Compound  Space group  Case  Theory  Remark  Result  experiment
Cl6 Cs1 Hg1 Tl1  P312  -  MACE-MPA-0 (machine-learned potential)  -  E_f -1.11 eV atom⁻¹  -
Co1 Pt1 Ti1 W1  Pmmm  V_Ti (q = 0), supercell size: 32 atoms, reference: pure elements  SevenNet-l3i5 (machine-learned potential)  doubtful: it relaxed to a cell whose proportions differ from the given one's by over 8%  energy of formation 2.64 eV  -
γ-TeO2  P212121  Ti_Te, 1 in every 8 substituted  HSE06  -  calculated largest gap near E_F 4.358 eV; calculated E_gap (HOMO-LUMO) 4.358 eV  undoped TeO2 (amorphous): optical gap = 3.79 eV (UV optical absorption)
(100) Mn2 Pt5 Zn1 surface  Pbam  8.1 Å thick  PBEsol  -  magnetization M 1.09 μB per atom  -
(110) Co1 Ni2 Pt1 surface  P4mm  5.5 Å thick  PBEsol+DMFT  -  long-time d-shell moment in the paramagnet (maximum over sites) 1.777 μ_B; largest equal-time local magnetic moment of any d shell 1.946 μ_B  -
Ag7 Au1 Cu1  P312  -  PBEsol  -  isotropic aggregate V_P 3.864 km/s; polycrystalline transverse sound velocity 1.694 km/s; Debye temperature derived from elastic moduli 225.3 K  -
Ga1 In1 Mg1 Te4  I-4  In_Ga (q = 0), 35-atom host supercell  MVS  -  calculated largest gap near E_F 2.368 eV; calculated E_gap (HOMO-LUMO) 2.368 eV  -
Ta2W3Al6  Amm2  -  EAM (force field)  doubtful: it relaxed to a cell whose proportions differ from the given one's by over 8%  V/N 17.7 Å^3/atom  -